CaLaCu (I4mm) by r2SCAN+rVV10 → average volume per atom 29 Å3/atom
zinc-blende CdS (F-43m), interstitial Ta by DD-RSH-CAM (remark: further charges may be stable) → emission bandwidth at 300 K for electron capture by a center of charge +4 0.37 eV